Simulation summary

Crystal & System & Theory & Remark & BE(O 1s) relative to E$_{vac}$ of the surface prior to adsorption (single-line experimental calibration) [eV] & Binding energy offset of the oxygen 1s photoemission peak from the substrate's own peak [eV] & Initial-state O 1s chemical shift referenced to the substrate signal [eV] & Relaxation contribution to the O 1s chemical shift with respect to the substrate peak [eV] \\
\hline
a-HfO$_2$ functionalized with OH at 6.7 groups/nm² & surface O atom (bonded to H and Hf, and to Zr of the adsorbate; accepting an H bond from O; 1.7 Å below the adsorbate-free surface's top heavy atom) beside the adsorbed product of the step O-H* + ZrCp(NMe2)3 → O-Zr(C5H5)(NMe2)2* + HNMe2, coverage 0.84 per nm² & r²SCAN ΔSCF on r²SCAN+rVV10 geometries & its lab check passed, but had no case like this; one small patch, and a learned potential made the glass; the product may have lower forms & 535.85 & 1.50 & 0.67 & 0.83 \\